First-principles data

At the RPBE//r²SCAN+rVV10 level, the reaction O(surface) + F2(g) → 2 F(surface) + 1/2 O2(g) on (001) surface of monoclinic WO$_3$, bare at first, after ligand exchange of 0.9 O per nm² at a ratio of 2 F per O (1.08 nm^2 surface supercell) (remark: not checked against measurements) shows a mean reaction energy (from zero up to this coverage) of -3.43 eV. According to HSE06//r²SCAN+rVV10, the reaction O(surface) + Br2(g) → 2 Br(surface) + 1/2 O2(g) on clean TiO$_2$-terminated tetragonal SrTiO$_3$(001) surface after substitution of 2.5 O nm⁻² by 2 Br each (1.21 nm^2 surface supercell) (remark: not checked against measurements; a rebuilt layer, which a real surface needn't reach) has a mean reaction energy (from zero up to this coverage) of -0.28 eV. At the r²SCAN+rVV10 level, the reaction 1/2 Cl2(g) → Cl(surface) on Cl/diamond(100), coverage 4.0 Cl nm⁻², adsorbed on the clean 2×1 reconstruction with symmetric dimers (1.01 nm^2 surface supercell) (remark: this method missed its lab check on metals; r2SCAN+rVV10's magnetism here may be an artefact) shows a mean reaction energy (from zero up to this coverage) of -2.28 eV and a mean reaction energy (from 2.0 per nm² up to this coverage) of -2.28 eV. At the RPBE//r²SCAN+rVV10 level, the reaction HCl(g) → HCl(surface, split or whole) on rearranged amorphous SiO$_2$ with free OH groups after adsorption of 2.8 HCl/nm² (1.45 nm^2 surface supercell) (remark: not checked against measurements; a rebuilt layer, which a real surface needn't reach; its edge-sharing tetrahedra may be unusually reactive; one patch of a glass that a learned potential made) shows a mean reaction energy (from zero up to this coverage) of -0.88 eV and a mean reaction energy (from 1.4 per nm² up to this coverage) of -0.19 eV. At the HSE06//r²SCAN+rVV10 level, the reaction 1/2 Cl2(g) → Cl(surface) on Cl/GaAs(110) with 11.8 Cl atoms nm⁻² adsorbed on the originally clean surface (1.35 nm^2 surface supercell) (remark: r2SCAN+rVV10 missed its lab check on metals; a rebuilt layer, which a real surface needn't reach) shows a mean reaction energy (from 8.9 per nm² up to this coverage) of -1.07 eV. At the r²SCAN+rVV10 level, the reaction 1/2 N2(g) → N(surface) on N/NiAl(110) with 4.3 N atoms nm⁻² adsorbed on the originally clean surface (0.92 nm^2 surface supercell) (remark: this method missed its lab check; a rebuilt layer, which a real surface needn't reach) shows a mean reaction energy (from zero up to this coverage) of -0.37 eV and a mean reaction energy (from 1.1 per nm² up to this coverage) of -0.32 eV. At the RPBE//r²SCAN+rVV10 level, the reaction Cl(g) → Cl(surface) on initially bare Au(100), after adsorbing 3.0 Cl per nm² (1.34 nm² cell) (remark: r2SCAN+rVV10 missed its lab check) shows a mean reaction energy (from zero up to this coverage) of -2.14 eV. According to HSE06//r²SCAN+rVV10, the reaction O(surface) + Br2(g) → 2 Br(surface) + 1/2 O2(g) on Br-substituted rutile GeO$_2$(110) (initially bare, 5.6 O/nm² replaced, 2 Br per O) (1.07 nm^2 surface supercell) (remark: not checked against measurements; a rebuilt layer, which a real surface needn't reach; sensitive to the slab's thickness) has a mean reaction energy (from zero up to this coverage) of 0.60 eV. According to RPBE//r²SCAN+rVV10, the reaction 1/2 I2(g) → I(surface) on initially unpassivated niobium (110) surface with iodine adsorbed to an areal density of 3.3 atoms/nm² (0.92 nm^2 surface supercell) (remark: r2SCAN+rVV10 missed its lab check) has a mean reaction energy (from zero up to this coverage) of -2.41 eV and a mean reaction energy (from 1.1 per nm² up to this coverage) of -2.40 eV. According to RPBE//r²SCAN+rVV10, the reaction 1/2 N2(g) → N(surface) on initially unpassivated silver (111) surface with nitrogen adsorbed to an areal density of 10.4 atoms/nm² (0.86 nm^2 surface supercell) (remark: r2SCAN+rVV10 missed its lab check; a rebuilt layer, which a real surface needn't reach) has a mean reaction energy (from zero up to this coverage) of 3.01 eV and a mean reaction energy (from 7.0 per nm² up to this coverage) of 3.11 eV. According to rev-vdW-DF2//r²SCAN+rVV10, the reaction HCl(g) → HCl(surface, split or whole) on initially bare bixbyite In$_2$O$_3$(111) surface at an adsorbed HCl coverage of 6.8 nm⁻² (1.78 nm^2 surface supercell) (remark: not checked against measurements; a rebuilt layer, which a real surface needn't reach) has a mean reaction energy (from zero up to this coverage) of -1.45 eV and a mean reaction energy (from 5.1 per nm² up to this coverage) of -1.15 eV. According to rev-vdW-DF2//r²SCAN+rVV10, the reaction HBr(g) → Br(surface) + 1/2 H2(g) on Br/InP(110) with 1.4 Br atoms nm⁻² adsorbed on the originally clean surface (1.47 nm^2 surface supercell) (remark: r2SCAN+rVV10 missed its lab check on metals) has a mean reaction energy (from zero up to this coverage) of -0.90 eV. According to HSE06//r²SCAN+rVV10, the reaction 1/2 I2(g) → I(surface) on initially bare Si(111), with adatoms and rest atoms (2×2), after adsorbing 11.7 I per nm² (1.53 nm² cell) (remark: r2SCAN+rVV10 missed its lab check on metals; a rebuilt layer, which a real surface needn't reach) has a mean reaction energy (from zero up to this coverage) of -0.90 eV and a mean reaction energy (from 10.4 per nm² up to this coverage) of 0.27 eV. At the r²SCAN+rVV10 level, the reaction 1/2 H2(g) → H(surface) on Ge(111), with one H on each top Ge atom, after adsorbing 6.4 H per nm² (1.25 nm² cell) (remark: this method missed its lab check on metals; a rebuilt layer, which a real surface needn't reach) shows a mean reaction energy (from zero up to this coverage) of 0.21 eV and a mean reaction energy (from 4.8 per nm² up to this coverage) of 0.20 eV. At the RPBE//r²SCAN+rVV10 level, the reaction HF(g) → F(surface) + 1/2 H2(g) on Ir(111) + 0.25 ML O (fcc hollow, 2×2) + 11.8 F/nm² (1.02 nm^2 surface supercell) (remark: r2SCAN+rVV10 missed its lab check; a rebuilt layer, which a real surface needn't reach; r2SCAN+rVV10's magnetism here may be an artefact) shows a mean reaction energy (from zero up to this coverage) of 0.88 eV. At the HSE06//r²SCAN+rVV10 level, the reaction NH2(surface) + HCl(g) → Cl(surface) + NH3(g) on NH$_2$/NH$_3$-terminated GaN(0001) (3:1, one ligand on every top Ga) after NH$_2$-to-Cl exchange at 1.0 sites/nm² (1.05 nm^2 surface supercell) (remark: not checked against measurements; the polar slab has an unscreened field) shows a mean reaction energy (from zero up to this coverage) of -1.32 eV. According to r²SCAN+rVV10, the reaction S(g) → S(surface) on 7.5 S/nm² adsorbed on the initially bare 4H-SiC (11$\bar{2}$0) surface (1.07 nm^2 surface supercell) (remark: this method missed its lab check on metals) has a mean reaction energy (from zero up to this coverage) of -4.61 eV. According to HSE06//r²SCAN+rVV10, the reaction O(surface) + H2S(g) → S(surface) + H2O(g) on surface obtained from bare amorphous Al$_2$O$_3$ by removing 0.9 O per nm² and filling the vacated sites with S (1.11 nm^2 surface supercell) (remark: not checked against measurements; one patch of a glass that a learned potential made) has a mean reaction energy (from zero up to this coverage) of 0.10 eV. According to rev-vdW-DF2//r²SCAN+rVV10, the reaction F(g) → F(surface) on initially bare W(100), after adsorbing 5.0 F per nm² (0.80 nm² cell) (remark: r2SCAN+rVV10 missed its lab check; r2SCAN+rVV10's magnetism here may be an artefact) has a mean reaction energy (from zero up to this coverage) of -5.68 eV. At the rev-vdW-DF2//r²SCAN+rVV10 level, the reaction HCl(g) → Cl(surface) + 1/2 H2(g) on initially bare Ta(110), after adsorbing 9.8 Cl per nm² (0.92 nm² cell) (remark: r2SCAN+rVV10 missed its lab check) shows a mean reaction energy (from zero up to this coverage) of -2.19 eV. According to r²SCAN+rVV10, the reaction Cl(g) → Cl(surface) on CoSi$_2$(111) with Si–Co–Si trilayer termination and 16.4 Cl atoms nm⁻² adsorbed on the initially clean surface (1.10 nm^2 surface supercell) (remark: not checked against measurements; a rebuilt layer, which a real surface needn't reach; r2SCAN+rVV10's magnetism here may be an artefact) has a mean reaction energy (from zero up to this coverage) of -2.98 eV. According to RPBE//r²SCAN+rVV10, the reaction O(g) → O(surface) on initially unpassivated palladium (111) surface with oxygen adsorbed to an areal density of 5.1 atoms/nm² (0.79 nm^2 surface supercell) (remark: r2SCAN+rVV10 missed its lab check; a rebuilt layer, which a real surface needn't reach; its electronic state is in doubt; r2SCAN+rVV10's magnetism here may be an artefact) has a mean reaction energy (from zero up to this coverage) of -3.64 eV. According to rev-vdW-DF2//r²SCAN+rVV10, the reaction HCl(g) → HCl(surface, split or whole) on HCl/Cu$_2$O(111) (7.3 molecules nm⁻² adsorbed on the clean surface) (1.24 nm^2 surface supercell) (remark: not checked against measurements; a rebuilt layer, which a real surface needn't reach) has a mean reaction energy (from zero up to this coverage) of -1.39 eV and a mean reaction energy (from 4.8 per nm² up to this coverage) of -0.89 eV. According to RPBE//r²SCAN+rVV10, the reaction I(g) → I(surface) on initially unpassivated ruthenium (10$\bar{1}$0) surface with iodine adsorbed to an areal density of 1.1 atoms/nm² (0.92 nm^2 surface supercell) (remark: r2SCAN+rVV10 missed its lab check; r2SCAN+rVV10's magnetism here may be an artefact) has a mean reaction energy (from zero up to this coverage) of -2.90 eV. According to rev-vdW-DF2//r²SCAN+rVV10, the reaction Br(g) → Br(surface) on Br/ZrN(100) with 2.4 Br atoms nm⁻² adsorbed on the originally clean surface (0.84 nm^2 surface supercell) (remark: not checked against measurements) has a mean reaction energy (from zero up to this coverage) of -3.97 eV. At the rev-vdW-DF2//r²SCAN+rVV10 level, the reaction 1/2 S2(g) → S(surface) on initially clean NiSi(010) (Pnma setting, b the shortest axis) after adsorption of 7.1 S/nm² (1.13 nm^2 surface supercell) (remark: not checked against measurements; a rebuilt layer, which a real surface needn't reach; the starting surface has a lower form) shows a mean reaction energy (from zero up to this coverage) of -2.36 eV and a mean reaction energy (from 3.5 per nm² up to this coverage) of -2.08 eV. According to RPBE//r²SCAN+rVV10, the reaction Br(g) → Br(surface) on initially unpassivated rhodium (100) surface with bromine adsorbed to an areal density of 13.9 atoms/nm² (1.15 nm^2 surface supercell) (remark: r2SCAN+rVV10 missed its lab check; a rebuilt layer, which a real surface needn't reach; its electronic state is in doubt) has a mean reaction energy (from zero up to this coverage) of -1.95 eV. At the r²SCAN+rVV10 level, the reaction HCl(g) → HCl(surface, split or whole) on AlN(0001) with 75% of the surface Al atoms terminated by NH$_2$ and 25% by NH$_3$, after adsorption of 1.0 HCl/nm² (1.00 nm^2 surface supercell) (remark: not checked against measurements; a rebuilt layer, which a real surface needn't reach; the polar slab has an unscreened field) shows a mean reaction energy (from zero up to this coverage) of -1.46 eV. At the RPBE//r²SCAN+rVV10 level, the reaction HF(g) → HF(surface, split or whole) on fluorinated MgO(111) with 13.1 bridging F per nm² and 2.2 adsorbed HF per nm² (0.92 nm^2 surface supercell) (remark: not checked against measurements) shows a mean reaction energy (from zero up to this coverage) of -0.06 eV and a mean reaction energy (from 1.1 per nm² up to this coverage) of -0.10 eV. According to HSE06//r²SCAN+rVV10, the reaction O(surface) + 2 HCl(g) → 2 Cl(surface) + H2O(g) on initially clean α-MoO$_3$(010) after 1:2 replacement of oxygen by chlorine (5.4 O nm⁻² replaced) (1.29 nm^2 surface supercell) (remark: not checked against measurements; a rebuilt layer, which a real surface needn't reach; the slab may be too thin) has a mean reaction energy (from zero up to this coverage) of -0.07 eV and a mean reaction energy (from 3.1 per nm² up to this coverage) of -0.19 eV. At the RPBE//r²SCAN+rVV10 level, the reaction O(surface) + 2 HBr(g) → 2 Br(surface) + H2O(g) on Br-substituted rutile SnO$_2$(110) (initially bare, 7.0 O/nm² replaced, 2 Br per O) (1.29 nm^2 surface supercell) (remark: not checked against measurements; a rebuilt layer, which a real surface needn't reach; sensitive to the slab's thickness) shows a mean reaction energy (from zero up to this coverage) of -0.71 eV and a mean reaction energy (from 4.7 per nm² up to this coverage) of -1.25 eV. At the rev-vdW-DF2//r²SCAN+rVV10 level, the reaction HCl(g) → HCl(surface, split or whole) on Si$_{0.5}$Ge$_{0.5}$(100)-(2×1) bearing one H on each dimer atom, following adsorption of 3.3 HCl per square nanometre (1.23 nm^2 surface supercell) (remark: r2SCAN+rVV10 missed its lab check on metals; a rebuilt layer, which a real surface needn't reach; one random arrangement of the alloy) shows a mean reaction energy (from zero up to this coverage) of -0.82 eV and a mean reaction energy (from 2.4 per nm² up to this coverage) of -0.61 eV.